| Crystal | Symmetry | System | Theory | Remark | Result |
|---|---|---|---|---|---|
| low quartz (silicon dioxide) | - | B atom occupying a Si lattice site complexed with a P atom occupying a Si lattice site, charge -1, spin 1/2, about C1 symmetry, nucleus: O with 1 B at 1.49 Å and 1 P at 1.60 Å, 1.6 Å from the atom with the most spin | hybrid DFT (HSE06) | this charge is never the stable one | ¹⁷O A_iso -92.4 MHz; ¹⁷O dipolar hyperfine coupling T (A∥ = a_iso + 2T) -35.0 MHz; nuclear quadrupole coupling constant of ¹⁷O -6.75 MHz; ηQ 0.47; spin-up minus spin-down electron count in the atom's Voronoi cell 0.189 electrons; s contribution to the site's PAW-sphere spin magnetisation 0.011 electrons |
| sapphire (aluminium oxide) | - | F atom occupying an O lattice site, charge 0, spin 1/2, about C2 symmetry, nucleus: O with 4 Al at 1.87 to 1.99 Å, 1.89 Å from the atom with the most spin, mean of 2 alike | PBEsol on HSE06 geometries | this charge is never the stable one | ¹⁷O A_iso -59.1 MHz; ¹⁷O dipolar hyperfine coupling T (A∥ = a_iso + 2T) -2.04 MHz; nuclear quadrupole coupling constant of ¹⁷O 2.67 MHz; spin-up minus spin-down electron count in the atom's Voronoi cell 0.022 electrons |
| monoclinic hafnium dioxide | - | O self-interstitial complexed with the O self-interstitial, charge -1, spin 1/2, about C1 symmetry, nucleus: O with 3 Hf at 2.04 to 2.11 Å, 2.52 Å from the atom with the most spin | r2SCAN on HSE06 geometries | this charge is never the stable one; in a test radical the isotropic part was over 25% off the all-electron value | ¹⁷O A_iso -10.7 MHz; ¹⁷O dipolar hyperfine coupling T (A∥ = a_iso + 2T) -5.93 MHz |
| InGaZnO4 | P2/m | Al on Zn's site next to interstitial O, Ga and Zn ordered in rows, charge 0, spin 1/2, about C1 symmetry, nucleus: O with 2 Ga at 1.83 to 1.88 Å and 2 Zn at 2.05 to 2.25 Å, 2.49 Å from the atom with the most spin | r2SCAN on HSE06 geometries | this charge is never the stable one; in a test radical the isotropic part was over 25% off the all-electron value | ¹⁷O A_iso -21.1 MHz; ¹⁷O dipolar hyperfine coupling T (A∥ = a_iso + 2T) -5.10 MHz |